{"compound": "amorphous Ta2O5 with 4.7 OH per nm²", "system": "reaction O-[C3H9Si]* + HfCl4 → O-HfCl3* + [C3H9Si]Cl at a full inhibitor layer of (dimethylamino)trimethylsilane (bound by SiMe3(NMe2) + H* → SiC3H9* + C2H7N; 3.9 per nm²), 1.27 nm² cell, gas at 10 Pa", "method": "transition-state theory on rev-vdW-DF2//r2SCAN+rVV10", "remark": "not checked against measurements; a higher saddle may lie on the way; one patch of a glass that a learned potential made; the slab has a lower form; with estimated vibrations", "activation energy of the reaction from the adsorbed state, from the local Arrhenius slope at 250 °C [eV]": 2.41, "base-10 logarithm of the unimolecular rate constant from the adsorbed state in s⁻¹ at 250 °C": -11.1, "log10 of the backward rate constant (s⁻¹) at 250 °C": 1.9, "log10 of the reactive uptake coefficient at 250 °C": -24.8}
{"compound": "gaseous BHF⁻", "system": "singlet, anion of: fluorohydridoboron", "method": "ωB97X-D3(BJ)", "B–H distance [Å]": 1.275, "B–F distance [Å]": 1.393, "angle between the B–F and B–H bonds [degrees]": 104}
{"compound": "gas-phase reaction Be(OtBu)2 → Be(OH)(OtBu) + Me2C=CH2", "method": "transition-state theory on PBE0-D3(BJ)", "remark": "not checked against measurements", "log10 of the high-pressure-limit unimolecular rate constant k∞ in s⁻¹ at 200 °C": -14.0, "log10 of the high-pressure-limit unimolecular rate constant k∞ in s⁻¹ at 300 °C": -9.1, "log10 of the high-pressure-limit unimolecular rate constant k∞ in s⁻¹ at 400 °C": -5.6}
{"compound": "ZnCl + H⁻ channel of DEA to gaseous ZnHCl", "method": "PBE0-D3(BJ)//ωB97X-D3(BJ)", "remark": "not checked against measurements", "thermodynamic threshold energy at 0 K [eV]": 2.66}
{"compound": "BaPdSb2", "space_group": "No. 63", "system": "r2SCAN structure, axes a < c < b", "method": "r2SCAN + Boltzmann transport with a constant mean free path", "remark": "not checked against measurements; without dispersion, so weakly bound layers or chains may lie too far apart", "transverse orbital magnetoresistance Δρ/ρ at Bλ = 100 T nm (averaged over three axes) [%]": 3.4, "transverse orbital magnetoresistance Δρ/ρ at Bλ = 1000 T nm (averaged over three axes) [%]": 66, "orbital magnetoresistance with field parallel to current (average of three axes, B times mean free path = 100 T nm) [%]": 1.6, "orbital magnetoresistance with field parallel to current (average of three axes, B times mean free path = 1000 T nm) [%]": 23}
{"compound": "a C dangling bond (backed by three Si) with added F near the interface of Al2O3 on 4H-SiC(0001)", "system": "1.1 Å into the 4H-SiC from interface 2, the C face, (000-1), of 4H-SiC against Al2O3", "method": "HSE", "remark": "one site in one model; the site was built around H, so may be tight; a lower structure may be missing; the passivant also bonds to other atoms; not checked against measurements", "energy gain on capture of a free F atom (positive if bound) without change of the charge state 0 [eV]": 3.33, "BE vs. free F atom (E_F at 4H-SiC VB edge, positive = bound) [eV]": 3.33, "F binding energy E_b (free-atom reference, positive if bound, E_F at 4H-SiC midgap) [eV]": 3.03, "fluorine binding energy referenced to the isolated atom in the n-type limit (Fermi energy at the CBM of 4H-SiC, positive if favorable) [eV]": 1.46}
{"compound": "breakup of surface-bound SiBr2Cl2 into surface-bound SiBrCl2 and Br fragments on (021)-oriented, Si-terminated C49 TiSi2 (crystal axes chosen so that a < c < b)", "method": "r2SCAN+rVV10//rev-vdW-DF2", "remark": "the same calculation in rev-vdW-DF2 missed its lab check; the saddle is mainly another motion than the bond's breaking", "activation energy from the adsorbed reactant [eV]": 0.59, "energy of the activated complex relative to the reactant in the gas phase [eV]": 0.18}
{"compound": "amorphous Si3N4 with 4.3 NH2 and 4.3 NH per nm²", "system": "H2O adsorbed on a full inhibitor layer of HCOOH (bound by HCOOH + NH2* → CHO2* + NH3; 4.3 per nm²), 1.16 nm² cell", "method": "transition-state theory on rev-vdW-DF2//r2SCAN+rVV10", "remark": "r2SCAN+rVV10 missed its lab check on layers' densities and losses; one patch of a glass that a learned potential made; the slab has a lower form", "activation energy for molecular desorption from the Arrhenius equation at 250 °C [eV]": 0.34, "150 °C rate constant for desorption as the intact molecule, as log10(k/s⁻¹)": 11.5, "250 °C rate constant for desorption as the intact molecule, as log10(k/s⁻¹)": 12.3, "350 °C rate constant for desorption as the intact molecule, as log10(k/s⁻¹)": 12.8}
{"compound": "the reaction cyclo[C(CC)CCC(CH2)CHCH]* + O* → cyclo[C(CC)CCC(CH)CHCH]* + OH* on Ru(10-15)", "method": "rev-vdW-DF2", "remark": "not checked against measurements", "energy of reaction with all species adsorbed separately [eV]": 0.66}
{"compound": "clean TiN (100) facet", "system": "reaction Mo(PhEt)2 → Mo(PhEt)* + PhEt* (Mo(PhEt)2 = bis(ethylbenzene)molybdenum) at a full inhibitor layer of pyridine (bound by pyridine → C5H4N* + ½ H2; 4.5 per nm²), less one molecule per cell,, 1.78 nm² cell", "method": "rev-vdW-DF2//r2SCAN+rVV10", "remark": "not checked against measurements; from a constrained structure, not a true saddle", "activation barrier relative to the adsorbed state [eV]": 5.39}
{"compound": "conversion of [Sb(OH)3] to [SbF(OH)2(H2O)] by uptake of one HF molecule in water", "method": "ωB97M-V/SMD//B3LYP-D4 with 12 explicit outer waters", "remark": "not checked against measurements, and ωB97M-V/SMD's mean absolute error on binding constants is 1.8 log units", "log_10 K (25 °C)": 4.0, "standard Gibbs free energy change for the reaction at 25 °C [kJ/mol]": -22.8}
{"compound": "the gas-phase dissociative ionization e⁻ + AlCl2(OSiMe3) → AlCl(OSiMe3)⁺ (rearranged) + Cl + 2 e⁻", "method": "r2SCAN-D4//ωB97X-D3(BJ)", "remark": "not checked against measurements", "thermodynamic threshold energy at 0 K [eV]": 11.72}
{"compound": "clean NiSi(010) surface (indexed in Pnma with b as the shortest axis)", "system": "surface Ni atom (bonded to 4 Si, and to Cl of the adsorbate; 0.3 Å above the adsorbate-free surface's top heavy atom) beside intact adsorbed HfCl4, coverage 0.89 per nm²", "method": "PBEsol ΔSCF on r2SCAN+rVV10 geometries", "remark": "its lab check passed, but had no case like this; the thin slab distorts; the surface is metastable, as it has a lower form; its calibration, in a metal, may not carry over", "Ni 2p3/2 core-level binding energy relative to E_F (calibrated against one experimental peak) [eV]": 852.87}
{"compound": "RhAl", "space_group": "Pm-3m", "system": "B trapped at a vacancy of Rh, B next to 8 Al and 6 Rh", "method": "r²SCAN", "remark": "rough, from a coarse k-mesh", "relaxation volume ΔV_rel [Å³]": -3.0}
{"compound": "monoclinic gallium oxide", "system": "N(i) center, net spin 2 μB at charge +1 and 1 μB at charge 0, in a metastable form at charge +1", "method": "HSE", "remark": "such energies were too low in their lab check", "vertical emission energy for radiative electron capture at charge state +1 [eV]": 0.56, "vertical excitation energy from the defect level to the CBM, initial charge state 0 [eV]": 3.42}
{"compound": "trimolybdenum silicide (Mo3Si)", "space_group": "No. 223", "system": "V_Si–O complex, O next to 4 Mo, one Mo atom moved from its own site to a site of Si, including the vacancy's formation, O taken from H2O with release of H2, removed Si referred to the pure element", "method": "RPBE on rescaled r2SCAN geometries", "remark": "not checked against measurements", "heat of solution without zero-point correction [eV]": 4.65, "heat of solution with the ZPE correction calculated in r2SCAN [eV]": 4.45}
{"compound": "gaseous SiF2(SMe)⁺", "system": "singlet, cation of: difluoro(methanethiolato)silicon", "method": "ωB97X-D3(BJ)", "zero-point energy E_ZP [eV]": 1.269, "harmonic frequency of the softest vibrational mode [cm⁻¹]": 73, "highest harmonic vibrational frequency [cm⁻¹]": 3230}
{"compound": "amorphous InGaZnO4 with a low mass density of 4.75 g cm⁻³", "system": "In atom (with a share of the trapped electrons; neighbours O at 2.14, 2.14, 2.20 and 2.31 Å; nearest metal Ga at 2.78 Å; 1.9 Å from the defect) at an O vacancy (charge 0; the missing O was bonded to 1 In, 1 Ga and 1 Zn; nearest metals Ga at 1.5 Å, In at 1.9 Å, Zn at 2.2 Å, Ga at 3.3 Å and Ga at 3.4 Å)", "method": "r2SCAN ΔSCF", "remark": "not checked against measurements; a learned potential made the glass", "In 3d core-level shift (CLS) from the mean In binding energy in the pristine film [eV]": -0.98}
{"compound": "K adatom on free-standing h-BN monolayer containing a four-atom nanopore (one N and its three nearest neighbours) with O in place of its 6 rim atoms", "method": "RPBE on r2SCAN+rVV10 geometries", "remark": "the same calculation in r2SCAN+rVV10 missed its lab check", "E_ads at the most favorable site, referenced to the isolated atom, positive for binding [eV]": 0.37, "energy at the penetration transition state, referenced to the free atom [eV]": 0.02, "ΔE at the most stable site, relative to an adatom on the defect-free sheet [eV]": -0.45, "transition-state energy for passing through the sheet, relative to an adatom on the pristine sheet [eV]": -0.06}
{"compound": "c-boron nitride", "system": "Ni(B) center", "method": "r²SCAN", "unpaired electron count at charge +2": 1, "unpaired electron count at charge +1": 2, "unpaired electron count at charge 0": 3, "unpaired electron count at charge -1": 2, "unpaired electron count at charge -2": 1, "on-site magnetic moment of Ni in the +2 charge state, integrated over the PAW sphere [Bohr magnetons]": 0.66}
{"compound": "NaAuIn2", "space_group": "No. 63", "system": "r2SCAN structure, axes a < c < b", "method": "r2SCAN + spin-orbit coupling + Boltzmann transport with a constant mean free path", "remark": "the same calculation in r2SCAN missed its lab check; the mean Hall coefficient's sign depends on the scattering that is assumed", "ordinary low-field Hall coefficient R_H for B ∥ a at 295 K (negative for electrons) [×10⁻¹⁰ m³/C]": -1.25, "low-field ordinary Hall constant at 295 K for a field applied along the b direction (positive if hole-like) [×10⁻¹⁰ m³/C]": 1.28, "normal Hall coefficient at 295 K in a weak magnetic field parallel to c (negative for n-type conduction) [×10⁻¹⁰ m³/C]": 0.065, "directionally averaged low-field Hall coefficient R_0 at T = 295 K [×10⁻¹⁰ m³/C]": 0.032}
{"compound": "dissociation of adsorbed (CH3)3CN into adsorbed CH3C(CH3)N and CH3 on Si-terminated hexagonal MoSi2(10-11)", "method": "optB88-vdW//rev-vdW-DF2", "remark": "not checked against measurements", "energy of reaction with all species adsorbed separately [eV]": -0.20}
{"compound": "bare h-La2O3(0001) slab", "system": "reaction LaCl3(PMe3)2* + 3 H* (on O) → La vacancy holding 3 H + LaCl3(PMe3)2(g) at a top La atom (originally bonded to 6 O), 1.20 nm² cell", "method": "RPBE//r2SCAN+rVV10", "remark": "not checked against measurements; a state may be metastable; the last uptake includes an O atom's return to its site", "etch product desorption energy [eV]": 0.50}
{"compound": "amorphous phase of Cu65N35", "system": "melt-quenched", "method": "GGA-PBEsol", "remark": "some light atoms bonded to each other; partly a metal with trapped N2 molecules; its elements have begun to separate, so it may depend on the cell's size; not fully relaxed; a learned potential made the glass", "typical nearest-neighbor distance r_NN among N atoms [Å]": 1.69, "typical distance from N to its nearest Cu neighbor [Å]": 1.90, "typical nearest-neighbor distance r_NN among Cu atoms [Å]": 2.43}